{"formula": "dissociation of adsorbed AlH(acac) into adsorbed AlH and adsorbed acetylacetonate on the (111) surface of Pt", "case": "acac: acetylacetonate", "xc": "harmonic transition-state theory on r2SCAN+rVV10//rev-vdW-DF2", "remark": "the same calculation in rev-vdW-DF2 missed its lab check on barriers; DFT didn't follow the whole path", "log10 of the backward rate constant in site⁻¹ s⁻¹ at 300 °C and unit coverages": 11.5}
{"formula": "gas-phase proton-transfer reaction Hf(CH3O)3F + HF → Hf(CH3O)2F2 + CH3OH", "xc": "collision theory for hard spheres 5 Å across", "remark": "not checked against measurements; no saddle was found, and the real rate may be far lower", "log10 of an upper limit on the rate constant (cm³ molecule⁻¹ s⁻¹) at 100 °C in the high-pressure limit": -9.3, "log10 of an upper limit on the rate constant (cm³ molecule⁻¹ s⁻¹) at 200 °C in the high-pressure limit": -9.2, "log10 of an upper limit on the rate constant (cm³ molecule⁻¹ s⁻¹) at 300 °C in the high-pressure limit": -9.2, "log10 of an upper limit on the rate constant (cm³ molecule⁻¹ s⁻¹) at 400 °C in the high-pressure limit": -9.2}
{"formula": "Cu (copper)", "sg": "Fm-3m", "case": "cleavage through a sheet of Al on Cu sites in the (111) plane, 1 Al per 3 primitive in-plane unit cells (planar density 6.03 × 10¹⁴ cm⁻²), electrically neutral cell, fracture plane between layers initially 2.06 Å apart", "xc": "r2SCAN+rVV10 on r2SCAN geometries", "remark": "the same calculation in r2SCAN missed its lab check", "change in relaxed ideal work of fracture per Al atom (energy at the new surface minus that in the bulk, negative if embrittling) [eV]": -0.30, "relative change in relaxed cleavage energy compared with the pristine crystal [%]": -7.8}
{"formula": "near-interface Ge dangling bond with two Si and one Ge back-bonds at SiO2 on strain-relaxed Si0.5Ge0.5(001)", "case": "0.5 Å into the Si0.5Ge0.5 from interface 2, total charge 0, reaction: Ge-H + HCl → Ge-Cl + H2", "xc": "r2SCAN", "remark": "one path at one site in one model; the start differs between HSE06 and r2SCAN; not checked against measurements", "initial-state energy E_IS referenced to the isolated neutral passivated dangling bond and HCl(g) [eV]": 0.96}
{"formula": "amorphous phase of Na2Si2O5", "case": "one H2O molecule, at one cell's bottleneck, in a ring of 4 Na, 2 Si and 6 O atoms, centred 1.94 Å from the nearest atom of the undisturbed glass, closest contact H to O 1.48 Å", "xc": "PBE0-D3(BJ) on r2SCAN+rVV10 geometries", "remark": "not checked against measurements; a learned potential made the glass; bonds of the glass change; for the intact gas, which may also react with the glass; one of the path's saddles is unconfirmed, so the barrier may be too low; a lower path may be missing", "overall permeation barrier along the optimal minimum-energy path (MEP) through the glass, referenced to the isolated gas species [eV]": 0.26, "energy barrier for diffusion along the easiest path through the glass (highest point minus lowest-energy site) [eV]": 1.34}
{"formula": "WN (tungsten mononitride)", "sg": "Pm-3m", "case": "Cr_{i} defect", "xc": "r2SCAN", "remark": "not checked against measurements", "dissolution energy of Cr, referenced to bulk Cr [eV]": -0.95}
{"formula": "cluster of 5 Au atoms on α-cristobalite SiO2(101) terminated by 2.4 OSi(CH3)3 and 2.4 OH groups per square nanometer", "case": "lowest total energy among the structures sampled, no cluster-surface reaction", "xc": "r2SCAN+rVV10", "remark": "this method missed its lab check; may include a change of the surface itself; an atom lies within the surface; the flat form isn't level", "E_b/n relative to isolated adatoms (positive = attractive) [eV]": 1.53, "reaction energy for cluster(N) → cluster(N−1) + isolated adatom, all adsorbed [eV]": 1.45, "excess energy per atom relative to the bulk metal [eV]": 1.61, "average energy per atom needed to remove all atoms of the cluster from the surface to vacuum as free atoms [eV]": 2.21, "energy to split into supported clusters of 3 and 2 atoms [eV]": 1.02}
{"formula": "bond scission in Mo(NH3)(CO)6* to give Mo(CO)6* and NH3* on a β-Mo2N(001) slab terminated by Mo and N atoms", "xc": "harmonic transition-state theory on optB88-vdW//rev-vdW-DF2", "remark": "the same calculation in rev-vdW-DF2 missed its lab check on barriers; only an estimate, as no saddle converged", "log10(k_f/s⁻¹) at 200 °C": 9.2, "log10(k_f/s⁻¹) at 300 °C": 10.2, "log10(k_f/s⁻¹) at 400 °C": 11.0}
{"formula": "individual palladium atom adsorbed on Si(111) whose outermost atoms are each terminated by one hydrogen atom", "xc": "HSE06//r2SCAN+rVV10", "remark": "the same calculation in r2SCAN+rVV10 missed its lab check on barriers; the adatom is metastable, as it's lower once it enters or rearranges the surface; it lies within the top layers, so is no ordinary adatom; the saddle lies beneath the surface", "surface migration energy by the hopping mechanism, easiest direction [eV]": 0.229}
{"formula": "the gas-phase oxidative addition Pt(CH3)2(CO)2 + SiH2Cl2 → Pt(SiH2Cl)(CH3)2Cl(CO)2", "xc": "PW6B95-D3(BJ)//ωB97X-D3(BJ)", "remark": "the same calculation in ωB97M-V missed its lab check on transition metals' reaction enthalpies; the path may end in a higher isomer of the product", "298 K reaction enthalpy [kJ/mol]": 57.6}
{"formula": "the reaction Si2Cl6* → SiCl2SiCl3* + Cl* on Si-terminated NiSi2(111) precovered with 15.6 Ni per nm²", "case": "1.15 nm² cell", "xc": "r2SCAN+rVV10//rev-vdW-DF2", "remark": "the same calculation in rev-vdW-DF2 missed its lab check on clean surfaces' barriers; the saddle is mainly another motion than the bond's breaking; it binds differently on the clean surface", "E_TS(covered) − E_TS(clean), both relative to the gas phase [eV]": -1.48}
{"formula": "c-boron nitride", "case": "C_{B}-C_{B} associate, charge 0, atom: N with 2 C at 1.47 Å and 2 B at 1.59 Å, 1.5 Å from the defect", "xc": "PBEsol ΔSCF on r2SCAN geometries", "remark": "such values missed their lab check", "ΔE_B(N 1s) relative to the perfect crystal [eV]": 1.67}
{"formula": "gas-phase abstraction Ru(CH2CHCHCH2)(PhEt) + Br → Ru(cyclo[C(CHCH3)CHCHCHCHCH])(CH2CHCHCH2) + HBr", "case": "PhEt: ethylbenzene", "xc": "r2SCAN-D4//ωB97X-D3(BJ)", "remark": "the same calculation in ωB97M-V missed its lab check on activation energies; the saddle lies below the separated products", "Δ‡H at 298 K (doublet PES, referenced to separated reactants) [kJ/mol]": -58.0}
{"formula": "amorphous Ga-Zn oxide (Ga:Zn = 1:1)", "case": "O atom (bonded to 2 Ga and 2 Zn; 4.00 Å from the defect) at interstitial H (charge +1; as a hydroxyl; nearest metals Zn at 2.4 Å, Zn at 2.5 Å, Zn at 2.5 Å, Ga at 3.0 Å and Zn at 3.0 Å)", "xc": "LAK on r2SCAN geometries", "remark": "such values missed their lab check; a learned potential made the glass", "¹⁷O QCC (C_Q) [MHz]": 1.31}
{"formula": "a-InGaZnO4 (low density, 4.75 g/cc)", "case": "O atom (neighbours Ga at 1.87 Å (which has 4 O), In at 2.07 Å (5 O), In at 2.24 Å (6 O); 1.81 Å from the defect) at an O vacancy (charge +2; the missing O was bonded to 2 In and 1 Ga; nearest metals Ga at 2.1 Å, In at 2.3 Å, In at 3.2 Å, In at 3.2 Å and Zn at 4.0 Å)", "xc": "r2SCAN", "remark": "such values missed their lab check; a learned potential made the glass; includes a lasting rearrangement of the glass", "¹⁷O QCC (C_Q) [MHz]": 6.03, "η (EFG)": 0.35}
{"formula": "amorphous phase of In-Ga-Zn-O with 3:2:1 cation stoichiometry", "case": "In atom (bonded to 6 O; 3.82 Å from the defect) at an O vacancy holding two H (charge 0; as two H on metals; the missing O was bonded to 1 In and 2 Ga; nearest metals Ga at 2.1 Å, In at 2.1 Å, Ga at 2.4 Å, Ga at 3.2 Å and In at 3.7 Å)", "xc": "HSE06 on r2SCAN geometries", "remark": "such values missed their lab check, which had only other elements; a learned potential made the glass", "C_Q(¹¹⁵In) [MHz]": -190}
{"formula": "clean TiN(100) surface", "case": "ordered monolayer of the carboxylic acid C19H38O2 (R-COOH → RCOO* + ½ H2, R = octadecyl), areal density 4.48 nm⁻², 2-molecule supercell", "xc": "optB88-vdW on rev-vdW-DF2 geometries", "remark": "not checked against measurements; noisy by about 0.05 eV", "Φ_bare [eV]": 3.19}
{"formula": "short-circuited WSi2/o-ZrO2/WSi2 heterostructure (polar Pca2_1 phase, Si-terminated electrodes, all layers (001)-oriented)", "case": "8 cation planes thick, tetragonal WSi2 strained to fit the film, abrupt single-domain model, polarization counted from cubic fluorite, polarized from bottom to top, with one O moved from the film's outermost layer into the electrode at the top interface, one per 53 Å², neutral cell, planes counted from the interface that the polarization points away from", "xc": "r2SCAN+rVV10", "remark": "not checked against measurements", "out-of-plane polar displacement of cations relative to anions in cation layer 2 [Å]": 0.29, "out-of-plane polar displacement of cations relative to anions in cation layer 3 [Å]": 0.30, "out-of-plane polar displacement of cations relative to anions in cation layer 4 [Å]": 0.30, "out-of-plane polar displacement of cations relative to anions in cation layer 5 [Å]": 0.31, "out-of-plane polar displacement of cations relative to anions in cation layer 6 [Å]": 0.32, "out-of-plane polar displacement of cations relative to anions in cation layer 7 [Å]": 0.32}
{"formula": "CH2CNHCH* → CH2CNHC* + H* on Ni(111)", "xc": "optB88-vdW//rev-vdW-DF2", "remark": "not checked against measurements", "ΔE_rxn (species adsorbed separately) [eV]": 0.12}
{"formula": "4H-carborundum", "case": "N_{C}-Si_{C} associate, 4H polytype, charge 0, spin 1/2, on the hexagonal site of C and the quasi-cubic site of C, about Cs symmetry, nucleus: C with 4 Si at 1.87 to 1.91 Å, 3.53 Å from the atom with the most spin, mean of 2 alike", "xc": "r2SCAN on HSE06 geometries", "remark": "this charge is never the stable one; in a test radical the isotropic part was over 25% off the all-electron value", "¹³C isotropic hyperfine parameter a_iso [MHz]": 19.6, "dipolar ¹³C hyperfine coupling constant T (A∥ = a_iso + 2T) [MHz]": 0.20}
{"formula": "tungstenite (tungsten(IV) sulfide)", "sg": "P63/mmc", "case": "C_{S}-C_{S} associate, 2H polytype, at the measured lattice, charge -1, D3h symmetry, atom: the other of the defect's two C, with 1 C and 3 W as neighbours", "xc": "r2SCAN", "largest eigenvalue of the on-site force-constant matrix (all other atoms held fixed) [eV/Å²]": 21.5, "middle eigenvalue of the on-site force-constant matrix with all other atoms held fixed [eV/Å²]": 21.2, "on-site IFC (softest axis, other atoms fixed) [eV/Å²]": 15.3}
{"formula": "the aqueous reaction H2O + SiH2(OH)(SiH3) → SiH(OH)2(SiH3) + H2", "case": "undissociated molecules at 1 mol/L in pure water, no explicit solvent", "xc": "ωB97M-V/SMD//B3LYP-D4", "remark": "checked against only a few measurements", "Gibbs free energy change for the reaction at 25 °C [kJ/mol]": -78.4, "electronic reaction energy [kJ/mol]": -66.6}
{"formula": "amorphous phase of In-Ga-Zn-O with 3:1:1 cation stoichiometry", "case": "In atom (bonded to 5 O; 3.70 Å from the defect) at interstitial H (charge -1; as a hydroxyl; nearest metals Ga at 2.5 Å, In at 2.6 Å, In at 2.7 Å, Zn at 2.8 Å and In at 2.8 Å)", "xc": "HSE06 on r2SCAN geometries", "remark": "such values missed their lab check, which had only other elements; a learned potential made the glass; it may ionize in a larger cell; metals trap two of the electrons, and in HSE06 such forms are almost never as stable as charge +1", "C_Q(¹¹⁵In) [MHz]": 231}
{"formula": "amorphous oxide of Ga and Zn in the atomic ratio 2:1", "case": "O atom (neighbours Ga at 1.84 Å (which has 4 O), Ga at 1.89 Å (3 O), Zn at 2.05 Å (4 O); 2.44 Å from the defect) at an O vacancy (charge 0; the missing O was bonded to 2 Ga and 1 Zn; nearest metals Ga at 1.4 Å, Ga at 1.7 Å, Zn at 2.1 Å, Ga at 3.5 Å and Ga at 3.8 Å), broadened by 1 eV, energy scale aligned to the experimental peak of ZnO", "xc": "r2SCAN with a full core hole", "remark": "such values missed their lab check; a learned potential made the glass", "oxygen K-edge photoabsorption onset (defined by σ reaching 0.25 Mb) [eV]": 532.05, "O K-edge absorption centroid position in the 528–548 eV window [eV]": 538.69, "O K-edge XAS peak position (1st of 3 peaks) [eV]": 533.2, "hν at the 2nd of 3 O K-edge absorption maxima [eV]": 537.2, "hν at O K-edge XAS peak 3 of 3 [eV]": 543.4}